Calculations on In on Hf's site next to a vacancy of O in monoclinic HfO2 (P21/c) (on the O site with 3 Hf neighbours at a mean 2.08 Å, net spin 1 μB at charge 0 and 0 μB at charge -1) with DD-r2SCAN (remark: one charge is never the lowest (negative U); one vibration describes it poorly; such values missed their lab check) yield a Huang-Rhys parameter for charge state 0, from the relaxed geometry of charge state -1 of 73, an effective phonon energy at charge 0, 0/-1 configuration coordinate of 18 meV, a Huang-Rhys parameter for charge state -1, from the relaxed geometry of charge state 0 of 74, an effective phonon energy at charge -1, 0/-1 configuration coordinate of 18 meV and a full width at half maximum of the emission band at 0 K for electron capture at charge 0 of 0.44 eV.
With DD-r2SCAN, we obtain for Sn on In's site next to a vacancy of O in InGaZnO4 (P2/m) (with its cations ordered, on the In site with 6 O neighbours at a mean 2.19 Å and the O site with 1 Ga + 3 In neighbours at a mean 2.15 Å, net spin 0 μB at charge +3 and 1 μB at charge +2, in a metastable form at charge +2) (remark: one charge is never the lowest (negative U); the pair isn't bound at some charges; one vibration describes it poorly; such values missed their lab check) a Huang-Rhys parameter for charge state +3, from the relaxed geometry of charge state +2 of 53, an effective phonon energy at charge +3, +3/+2 configuration coordinate of 21 meV, an effective phonon energy at charge +2, +3/+2 configuration coordinate of 19 meV and a luminescence band width at 0 K for capture of a hole by the defect with charge +2 of 0.40 eV.
With DD-r2SCAN, we obtain for Cr at the Zr position in m-ZrO2 (spin-polarized, total moment 3 μB at charge state -1 and 4 μB at charge state -2) (remark: one vibration describes it poorly; such values missed their lab check) a Huang-Rhys parameter for charge state -1, from the relaxed geometry of charge state -2 of 56, an effective phonon energy at charge -1, -1/-2 configuration coordinate of 36 meV, a Huang-Rhys parameter for charge state -2, from the relaxed geometry of charge state -1 of 48 and an effective phonon energy at charge -2, -1/-2 configuration coordinate of 22 meV.
With HISS, we obtain for a native Si interstitial in low quartz (SiO2) (total magnetic moment 0 μB for q = +4 and 1 μB for q = +3, metastable configuration at q = +3) (remark: one charge is never the lowest (negative U); an unsure charge correction; one vibration describes it poorly; from an extrapolated curve; such values missed their lab check) a Huang-Rhys parameter for charge state +3, from the relaxed geometry of charge state +4 of 150.
With HSE, we obtain for a Si monovacancy in sinoite (Si2N2O) (total magnetic moment 0 μB for q = -2 and 1 μB for q = -3, metastable configuration at q = -3) (remark: a lower electronic state was found; one vibration describes it poorly; such values missed their lab check) a Huang-Rhys parameter for charge state -2, from the relaxed geometry of charge state -3 of 32, an effective phonon energy at charge -2, -2/-3 configuration coordinate of 75 meV, a Huang-Rhys parameter for charge state -3, from the relaxed geometry of charge state -2 of 100 and an effective phonon energy at charge -3, -2/-3 configuration coordinate of 32 meV.
With DD-r2SCAN, we obtain for Sb on Si's site next to a vacancy of Si in diamond cubic Si (Fd-3m) (net spin 1 μB at charge 0 and 0 μB at charge -1, in a metastable form at charge 0) (remark: the spin is unsure; may be a broken-symmetry spin state; it has rearranged away from the named sites; a lower electronic state was found; one vibration describes it poorly; such values missed their lab check) a Huang-Rhys parameter for charge state 0, from the relaxed geometry of charge state -1 of 28, an effective phonon energy at charge 0, 0/-1 configuration coordinate of 10 meV, a Huang-Rhys parameter for charge state -1, from the relaxed geometry of charge state 0 of 34, an effective phonon energy at charge -1, 0/-1 configuration coordinate of 16 meV and a luminescence band width at 0 K for capture of a hole by the defect with charge -1 of 0.04 eV.
With DD-r2SCAN, we obtain for Pb at the Si position in beta-Si3N4 (P6_3/m) (spin-polarized, total moment 1 μB at charge state -1 and 0 μB at charge state -2) (remark: one charge is never the lowest (negative U); it has rearranged away from the named sites; one vibration describes it poorly; such values missed their lab check) a Huang-Rhys parameter for charge state -1, from the relaxed geometry of charge state -2 of 52, an effective phonon energy at charge -1, -1/-2 configuration coordinate of 20 meV, a Huang-Rhys parameter for charge state -2, from the relaxed geometry of charge state -1 of 180, an effective phonon energy at charge -2, -1/-2 configuration coordinate of 15 meV and a luminescence band width at 0 K for capture of a hole by the defect with charge -2 of 0.40 eV.
With r²SCAN, we obtain for As at the N position complexed with a Ga monovacancy in GaN (spin-polarized, total moment 1 μB at charge state 0 and 0 μB at charge state -1) (remark: the same atoms are lower as another defect; it has rearranged away from the named sites; one vibration describes it poorly; one charge is never the lowest (negative U); such values missed their lab check) a Huang-Rhys parameter for charge state 0, from the relaxed geometry of charge state -1 of 55, an effective phonon energy at charge 0, 0/-1 configuration coordinate of 24 meV, an effective phonon energy at charge -1, 0/-1 configuration coordinate of 21 meV and a luminescence band width at 0 K for capture of a hole by the defect with charge -1 of 0.29 eV.
Calculations on Br at the O position in alpha-Al2O3 (spin-polarized, total moment 0 μB at charge state +1 and 1 μB at charge state 0) with r²SCAN (remark: one charge is never the lowest (negative U); one vibration describes it poorly; one charge would lose its carrier to a band; such values missed their lab check) yield a Huang-Rhys parameter for charge state +1, from the relaxed geometry of charge state 0 of 74, an effective phonon energy at charge +1, +1/0 configuration coordinate of 39 meV, an effective phonon energy at charge 0, +1/0 configuration coordinate of 34 meV and a luminescence band width at 0 K for capture of a hole by the defect with charge 0 of 0.67 eV.
Calculations on Pt at the Hf position in monoclinic ZrHfO4 (Pc) (spin-polarized, total moment 1 μB at charge state -3 and 0 μB at charge state -4) with r²SCAN (remark: it has rearranged away from the named sites; one charge is never the lowest (negative U); one vibration describes it poorly; such values missed their lab check) yield a Huang-Rhys parameter for charge state -3, from the relaxed geometry of charge state -4 of 85, an effective phonon energy at charge -3, -3/-4 configuration coordinate of 13 meV, a Huang-Rhys parameter for charge state -4, from the relaxed geometry of charge state -3 of 67 and an effective phonon energy at charge -4, -3/-4 configuration coordinate of 18 meV.
With HSE, we obtain for N on C's site next to interstitial H in 4H-SiC (P63mc) (on the quasi-cubic site of C, net spin 0 μB at charge +2 and 1 μB at charge +1) (remark: a lower electronic state was found; it has rearranged away from the named sites; one charge is never the lowest (negative U); the pair isn't bound at some charges; one vibration describes it poorly; such values missed their lab check) a Huang-Rhys parameter for charge state +2, from the relaxed geometry of charge state +1 of 17, an effective phonon energy at charge +2, +2/+1 configuration coordinate of 155 meV and an effective phonon energy at charge +1, +2/+1 configuration coordinate of 83 meV.
Calculations on the C interstitial in AlN (total magnetic moment 0 μB for q = +2 and 1 μB for q = +1, metastable configuration at q = +2) with r²SCAN (remark: one vibration describes it poorly; such values missed their lab check) yield a Huang-Rhys parameter for charge state +2, from the relaxed geometry of charge state +1 of 13, an effective phonon energy at charge +2, +2/+1 configuration coordinate of 86 meV, a Huang-Rhys parameter for charge state +1, from the relaxed geometry of charge state +2 of 15 and an effective phonon energy at charge +1, +2/+1 configuration coordinate of 92 meV.
Calculations on a native Ge interstitial in zinc-blende SiGe (alloy with ordered site occupancy, spin-only moment 1 μ_B at charge state +1, 0 μ_B at charge state 0, higher-energy metastable configuration at charge state +1) with DD-r2SCAN (remark: one charge is never the lowest (negative U); the same atoms are lower as another defect; one vibration describes it poorly; such values missed their lab check) yield a Huang-Rhys parameter for charge state +1, from the relaxed geometry of charge state 0 of 31, an effective phonon energy at charge +1, +1/0 configuration coordinate of 10 meV, a Huang-Rhys parameter for charge state 0, from the relaxed geometry of charge state +1 of 27, an effective phonon energy at charge 0, +1/0 configuration coordinate of 15 meV and a full width at half maximum of the emission band at 0 K for electron capture at charge +1 of 0.12 eV.
With HSE, we obtain for P on Si's site in HfSiO4 (I41/amd) (net spin 1 μB at charge -2 and 0 μB at charge -3) (remark: one charge is never the lowest (negative U); it has rearranged away from the named sites; one vibration describes it poorly; such values missed their lab check) a Huang-Rhys parameter for charge state -2, from the relaxed geometry of charge state -3 of 45, an effective phonon energy at charge -2, -2/-3 configuration coordinate of 44 meV, a Huang-Rhys parameter for charge state -3, from the relaxed geometry of charge state -2 of 54, an effective phonon energy at charge -3, -2/-3 configuration coordinate of 34 meV and a luminescence band width at 0 K for capture of a hole by the defect with charge -3 of 0.46 eV.
Calculations on the C interstitial in monoclinic Ga2O3 (total magnetic moment 0 μB for q = 0 and 1 μB for q = -1, metastable configuration at q = 0) with HSE (remark: a lower electronic state was found; one vibration describes it poorly; from an extrapolated curve; such values missed their lab check) yield a Huang-Rhys parameter for charge state -1, from the relaxed geometry of charge state 0 of 90.